Calculated properties

r2SCAN+rVV10 predicts that the (100) surface of Pr2USe5 (space group Pnma) (ending in half a plane of Se over U) has a specific surface energy of 0.91 J/m².
r2SCAN meta-GGA gives a (10-10)-oriented Hg₃Er surface (space group P6₃/mmc) (terminated by 2 Hg, with ErHg beneath) a specific surface energy of 0.62 J/m².
r2SCAN meta-GGA predicts that a (100)-oriented MgDy₂Ge₂ surface (space group P4/mbm) (terminated by half a layer of Mg, with Ge beneath) has a specific surface energy of 1.30 J/m².
r2SCAN meta-GGA gives a (100)-oriented AlInSr₂S₅ surface (space group Cmc2₁) (AlInSr2S5-terminated, with AlInSr2S5 beneath) a specific surface energy of 0.79 J/m².
r2SCAN meta-GGA predicts that the (100) surface of Sr2SnS5 (space group P21212) (ending in half a plane of Sr2S2 over S) has a specific surface energy of 0.66 J/m².
r2SCAN meta-GGA predicts that a (011)-oriented MoPt2-type Pt₂V surface (Pt-terminated, with V beneath) has a specific surface energy of 2.52 J/m².
r2SCAN meta-GGA gives a (001)-oriented GeSe₂O₆ surface (space group P2₁/c) (O-terminated, with Se beneath) a specific surface energy of 0.67 J/m².
r2SCAN+U gives a (010)-oriented double perovskite MnNiBi₂O₆ surface (space group P2₁/c) (O-terminated, with O and Bi beneath) a specific surface energy of 1.07 J/m².
r2SCAN meta-GGA predicts that a (100)-oriented Au₄Sr₃Si₄ surface (space group Immm) (Au4Sr3Si4-terminated, with Au4Sr3Si4 beneath) has a specific surface energy of 0.92 J/m².
r2SCAN meta-GGA gives the (103) surface of GdCo2Si2 (space group I4/mmm) (ending in Co over Si) a specific surface energy of 1.74 J/m².
r2SCAN meta-GGA predicts that the (001) surface of ErCo2B2 (space group I4/mmm) (ending in half a plane of Er over B) has a specific surface energy of 2.20 J/m².
r2SCAN meta-GGA predicts that a (010)-oriented GdB₃O₆ surface (space group C2/c) (terminated by 2 B, with 2 O beneath) has a specific surface energy of 0.66 J/m².